r2SCAN run on SnTa2CGe2 in I-4m2 finished: ΔEf = 0.24 eV atom⁻¹
PBEsol run on Mg5HgSTe5 in Cm finished: ΔEf = -0.78 eV atom⁻¹